Simulation summary

low-density amorphous structure of InGaZnO₄ at 5.24 grams per cubic centimetre, O atom (neighbours Ga at 1.85 Å (which has 4 O), Zn at 1.96 Å (3 O), Ga at 1.97 Å (5 O); 3.08 Å from the defect) at an O vacancy holding one H (charge 0; as H on metal; the missing O was bonded to 2 In and 2 Zn; nearest metals In at 2.0 Å, Zn at 2.2 Å, Zn at 2.2 Å, In at 2.2 Å and Ga at 2.7 Å) by HSE06 on r2SCAN geometries (remark: not checked against measurements; a learned potential made the glass; it may ionize in a larger cell; this form is never the stable one in HSE06) => ¹⁷O isotropic hyperfine coupling constant -72.3 MHz, ¹⁷O hyperfine principal value (smallest in magnitude) -60.3 MHz, principal value of A(¹⁷O) with the second-largest magnitude -60.5 MHz, principal value of A(¹⁷O) with the largest magnitude -96.2 MHz